{"compound": "cubic ZrCo4Al", "space_group": "F-43m, cubic", "method": "r²SCAN", "d ln μ/d ln V of the magnetic moment μ": 1.84, "B [GPa]": 160}